Simulation summary

Compound, Symmetry, System, Functional, Remark, Result
CuAgHf2, P4mm, "B_i⁰, periodic cell with 32 atoms", r²SCAN+SOC, -, density of states within about 0.4 eV of the Fermi level 0.445 states/eV per atom
BiTeSe4, P-1, "Pb_Bi, site fraction 1/6", MACE-MPA-0 (machine-learned potential), doubtful: it includes the strain energy of another functional's geometry, substitution energy 0.30 eV
Pd6TaCa, P4/mmm, -, DFT-r2SCAN, -, density of states within about 0.4 eV of the Fermi level 0.350 states/eV per atom
Pd2PtTi, P4/mmm, -, DFT-r2SCAN, "doubtful: the average over energy may be far from the value at the Fermi level itself, and can even change the other way", density of states within about 0.4 eV of the Fermi level 0.629 states/eV per atom
MoHfN2, Pnma, "(100) face, slab thickness = 8.1 Å", DFT-HSE06, doubtful: it includes the strain energy of another functional's geometry, surface energy 3.35 J/m2
Mo2WTaP4, P3m1, -, DFT-PBEsol, -, formation energy -0.76 eV/atom
Zn3AuNi4, Pmma, -, DFT-r2SCAN, -, lattice constant a 8.351 Å; lattice constant b 5.466 Å; lattice constant c 4.288 Å
VS2N3Cl2, P-1, "Va_N⁰ (next to 2 S), 32 atoms per supercell, pure elements as reference", PET-OMat-S+D3(BJ) (machine-learned potential), -, formation energy -0.27 eV
BiZr2Sc, Cmcm, "(001) face, slab thickness = 8.5 Å", r²SCAN+SOC, doubtful: it includes the strain energy of another functional's geometry, surface energy 1.41 J/m2
Cu2MgO3, Pmmn, "N_O (4-fold site), site fraction 1/24", DFT-r2SCAN, -, substitution energy 3.76 eV
BiPt9Hf2, P4/mmm, "v_Hf⁰, periodic cell with 24 atoms", optPBE-vdW, -, density of states within about 0.4 eV of the Fermi level 0.553 states/eV per atom
In4GaAs4Sb, Imm2, -, AM05, doubtful: it includes the strain energy of another functional's geometry, formation energy -0.20 eV/atom
Al3CoRh2, P4/mmm, "Rh_Co⁰, periodic cell with 24 atoms", DFT-HSE06, -, density of states within about 0.4 eV of the Fermi level 0.167 states/eV per atom; spin polarisation near the Fermi level 24.39 %; net spin moment of the cell 2.532 μB; largest spin moment on one atom 1.315 μB
Au2AgTe4, C2/c, "neutral N interstitial, 28-atom cell, from the pure elements", DFT-PBEsol, -, formation energy 2.06 eV
Sn4AuSb3, Pmn21, -, DFT-HSE06, -, density of states within about 0.4 eV of the Fermi level 0.091 states/eV per atom
TlY2RbS4, P-6m2, "(11-20) face, slab thickness = 8.0 Å", HISS, -, ionization potential 5.20 eV